First-principles data

DFT (PBE) predicts that monoclinic ordered GeS0.75Se1.25 (C2) ((001) in-plane biaxial strain of -1%) has a strain energy of 0.843 meV/atom and a ⟨σ_∥⟩ (tension positive) of -0.469 GPa.